Within rev-vdW-DF2//r2SCAN+rVV10, the reaction HfCl4 → HfCl3* + Cl* at a full inhibitor layer of HCOOH (bound by HCOOH + OH* → CHO2* + H2O; 6.7 per nm²) on amorphous HfO₂ with 6.7 OH/nm² (1.19 nm² cell) (remark: not checked against measurements; from a constrained structure, not a true saddle; one patch of a glass that a learned potential made; other bonds change too) is found to have a saddle-point energy relative to the isolated reactants of 0.99 eV, an activation energy Ea referenced to the adsorbed state of 2.02 eV and a transition-state energy difference between the inhibited and uninhibited surfaces (inhibited − uninhibited, each at its best site) of 2.75 eV.